crystal; space group; system; theory; remark; work function φ [eV]
In6Ti5Hf (001); Immm, #71; d_slab = 19.0 Å; DFT (PBEsol); -; 4.15
WSb2S (010); C2/m, #12; d_slab = 6.4 Å; DFT (r2SCAN); -; 4.23
CuCo4 (100); I4/m, #87; d_slab = 8.2 Å; DFT (r2SCAN); -; 4.13
fluorite-type Sn2Pt (311); -; d_slab = 3.9 Å; r2SCAN+rVV10; -; 4.33
NiPt3; -; (100) slab, ≈8 Å thick, Ni → W substitution at the outermost Ni sites; HISS; doubtful: a missing or small moment may come from starting with too little spin, or none; 5.49
CaNiRuGe2; I-4m2; (100) surface, 4.0 Å film; r2SCAN+rVV10; -; 4.41
Sr2In2Al; C2/m; (100) surface, 10.4 Å film; DFT (r2SCAN); -; 3.07
Mg2ZrTi; P4mm; (110) surface, 4.2 Å film; SCAN+rVV10; -; 3.52
L21 InPt2Sc (110); -; d_slab = 11.5 Å; DFT (PBEsol); -; 4.21
Ga4Sc2La (010); Immm, #71; d_slab = 8.3 Å; DFT (PBEsol); -; 3.58
Al2Ga2Co3 (0001); R-3m, #166; d_slab = 12.8 Å; DFT (LDA); -; 5.03
Au4PtY5 (101); P4/mmm, #123; d_slab = 3.5 Å; HSE12s; -; 3.57
Pd4Mn (001); I4/m, #87; d_slab = 5.9 Å; DFT (r2SCAN); not the ground state; 4.77
Al6Ni5Pt (010); Cmmm, #65; d_slab = 12.3 Å; DFT (r2SCAN); -; 4.83
titanium digermanide; -; (0001) slab, ≈11 Å thick, Ti → V substitution at the outermost Ti sites; DFT (r2SCAN); doubtful; 4.39
Ag2MgBa3 (110); P4/mmm, #123; d_slab = 11.4 Å; MS-B86bl; -; 2.13